When a surface O atom (bonded to Si, and to Hf of the adsorbate; 0.3 Å below the adsorbate-free surface's top heavy atom) beside reacted Hf(OiPr)4 (turned into C12H29HfO4 (with H from the slab, on O)) on α-cristobalite SiO2(101) with 4.9 single silanols per nm² (coverage 0.61 per nm²) is calculated with PBEsol ΔSCF on r2SCAN+rVV10 geometries (remark: its lab check passed, but had no case like this; other products may be lower), the O 1s XPS peak position on a binding-energy scale zeroed at the adsorbate-free surface's vacuum level and calibrated with one measured line is 536.01 eV and the binding energy offset of the oxygen 1s photoemission peak from the substrate's own peak is -1.93 eV.